Calculated properties

With r2SCAN molecular dynamics, we obtain for the recoil ejection of HCl from the surface of m-HfO2(-111) + 10.7 HCl nm⁻² (added to the bare surface) (kick along the outward normal to the group HCl as a whole, which has no covalent bonds to the surface and whose Cl lies 2.95 Å below the highest atom, 1.31 nm² cell at 0 K, one trajectory after a recoil of 0.4301 eV) (remark: may be off, as the trajectory didn't conserve energy well) a net restoring force F acting on the recoiling HCl at 292.3 fs of 0.05 eV/Å, a net restoring force F acting on the recoiling HCl at 347.8 fs of 0.04 eV/Å and a net restoring force F acting on the recoiling HCl at 406.3 fs of 0.03 eV/Å.